ZrO2 (polar orthorhombic Pca2₁) doped with Fe on 6.25% of the cation sublattice and charge-balanced by vacancies on 1.56% of O sites, stress-free, one quasi-random Zr30Fe2O63 cell by r2SCAN meta-GGA (remark: not checked against measurements) => mean high-frequency relative permittivity 5.12
polar orthorhombic (Pca21) HfO2 with In on 12.5% of the cation sites and compensating vacancies on 3.12% of the O sites, stress-free, one quasi-random Hf28In4O62 cell by r2SCAN meta-GGA (remark: not checked against measurements) => mean high-frequency relative permittivity 4.62
ZrO2 in the tetragonal P42/nmc structure with Gd replacing 6.25% of the cations, charge-balanced by vacancies on 1.56% of the O sites, clamped to the polar phase's (001) plane at 0% biaxial strain, in its own lowest orientation, one quasi-random Zr30Gd2O63 cell by r2SCAN meta-GGA (remark: not checked against measurements) => mean high-frequency relative permittivity 4.99
polar orthorhombic ZrO2 with Ce substituting for 6.25% of the cations, stress-free, one quasi-random Zr30Ce2O64 cell by DFT (PBEsol) (remark: not checked against measurements) => mean high-frequency relative permittivity 5.68
(Ba, Ta)-codoped t-ZrO2 (P42/nmc) with dopants on 3.12% and 6.25% of cation sites, respectively, stress-free, one quasi-random Zr29Ta2BaO64 cell by DFT (PBEsol) (remark: not checked against measurements; the tetragonal cell is distorted, and is tetragonal only on average) => mean high-frequency relative permittivity 5.58
tetragonal (P42/nmc) HfO2 with Sc on 6.25% of the cation sites and Nb on 6.25% of the cation sites, stress-free, one quasi-random Hf28Sc2Nb2O64 cell by DFT (PBEsol) (remark: not checked against measurements; the tetragonal cell is distorted, and is tetragonal only on average; the cell is held, and may deform if free) => mean high-frequency relative permittivity 5.24
cation–anion co-doped tetragonal HfO2 (P42/nmc) with La on 3.12% of cation sites and F on 1.56% of anion sites, stress-free, one quasi-random Hf31LaO63F cell by HSE06 hybrid DFT (remark: not checked against measurements; the tetragonal cell is distorted, and is tetragonal only on average) => mean high-frequency relative permittivity 4.37
(Al, Ta)-codoped t-Hf0.5Zr0.5O2 (P42/nmc) with dopants on 6.25% and 6.25% of cation sites, respectively, stress-free, one quasi-random Hf14Zr14Al2Ta2O64 cell by HSE06 hybrid DFT (remark: not checked against measurements; the tetragonal cell is distorted, and is tetragonal only on average) => mean high-frequency relative permittivity 4.44
polar orthorhombic (Pca21) ZrO2 with Si on 6.25% of the cation sites and Ce on 6.25% of the cation sites, stress-free, one quasi-random Zr28Si2Ce2O64 cell by DFT-LDA (remark: not checked against measurements) => mean high-frequency relative permittivity 5.58
P21/c Hf0.5Zr0.5O2 with 6.25% of the cations replaced by Si, stress-free, one quasi-random Hf15Zr15Si2O64 cell by r²SCAN+rVV10 (remark: not checked against measurements) => mean high-frequency relative permittivity 4.62
HfO2 in the tetragonal P42/nmc structure with Zn replacing 9.38% of the cations, charge-balanced by vacancies on 4.69% of the O sites, stress-free, one quasi-random Hf29Zn3O61 cell by HSE06 hybrid DFT (remark: not checked against measurements; the tetragonal cell is distorted, and is tetragonal only on average) => mean high-frequency relative permittivity 4.33
Hf0.5Zr0.5O2 in the tetragonal P42/nmc structure with Sc replacing 18.8% of the cations, charge-balanced by vacancies on 4.69% of the O sites, stress-free, one quasi-random Hf13Zr13Sc6O61 cell by r²SCAN+rVV10 (remark: not checked against measurements; the tetragonal cell is distorted, and is tetragonal only on average; nearer to cubic than to tetragonal) => mean high-frequency relative permittivity 4.83
Hf0.5Zr0.5O2 in the tetragonal P42/nmc structure with Sr replacing 3.12% of the cations, charge-balanced by vacancies on 1.56% of the O sites, stress-free, one quasi-random Zr16Hf15SrO63 cell by r2SCAN meta-GGA (remark: not checked against measurements; the tetragonal cell is distorted, and is tetragonal only on average) => mean high-frequency relative permittivity 4.82
tetragonal HfO2 (P42/nmc) whose cation sites are 12.5% La and 6.25% Ti and whose O sites are 3.12% vacant for charge compensation, stress-free, one quasi-random Hf26La4Ti2O62 cell by HSE06 hybrid DFT (remark: not checked against measurements; the tetragonal cell is distorted, and is tetragonal only on average) => mean high-frequency relative permittivity 4.41
polar orthorhombic Hf0.5Zr0.5O2 whose cation sites are 6.25% Y and 6.25% Gd, with 3.12% of the O sites vacant to compensate, stress-free, one quasi-random Hf14Zr14Y2Gd2O62 cell by DFT (PBEsol) (remark: not checked against measurements) => mean high-frequency relative permittivity 5.15
polar orthorhombic (Pca21) ZrO2 with Al on 3.12% of the cation sites, Gd on 3.12% of the cation sites and compensating vacancies on 1.56% of the O sites, stress-free, one quasi-random Zr30AlGdO63 cell by r²SCAN+rVV10 (remark: not checked against measurements) => mean high-frequency relative permittivity 4.94